Calculated properties

* α-Al₂O₃(0001) (hydroxylated, bridging OH: 15.3 nm⁻²), band of the Si-O stretch of O bonded to two Al and Si (one mode per cell) at the reacting site after the step O-H* + Si(nPr)Cl3 → O-Si(nPr)Cl2* + HCl, 1.4 nm² cell: PBEsol (remark: not checked against measurements; the product may have lower forms) integrated IR absorption intensity per cell, polarised along the surface normal 120 km/mol
* amorphous In-Ga-Zn oxide (In:Ga:Zn = 1:4:1), O atom (bonded to 2 Ga and 1 Zn; 2.84 Å from the defect) at interstitial H (charge -1; as H on metal; nearest metals Ga at 1.7 Å, Zn at 1.9 Å, Ga at 2.5 Å, Ga at 2.6 Å and Ga at 3.2 Å): LAK on r²SCAN geometries (remark: such values missed their lab check; a learned potential made the glass; usually not the lowest form at this charge) ¹⁷O C_Q 5.04 MHz
* the reaction SiH2I2* → SiH2I* + I* on Ni-terminated δ-Ni2Si(100) (axes b < a < c) precovered with 22.9 Ni per nm², 1.05 nm² cell: harmonic transition-state theory on RPBE//rev-vdW-DF2 (remark: an adsorbed state may be short-lived; the saddle is mainly another motion than the bond's breaking; further bonds break past the saddle) log10 of the reverse rate constant in s⁻¹ at 300 °C, per site at unit coverages -8.2
* aqueous equilibrium [Zn(C2H4NO2)2(H2O)2] + C2H4NO2⁻ ⇌ [Zn(C2H4NO2)3]⁻ + 2 H2O, ligand, in any protonation state: glycinate: ωB97M-V/SMD//B3LYP-D4 with 12 explicit outer waters (remark: this method missed its lab check; the method's mean absolute error on like measurements is 2.5 log units) log10 of the stability constant at 25 °C 4.4, standard free energy of reaction (ΔG°_r, 25 °C) -25.3 kJ mol⁻¹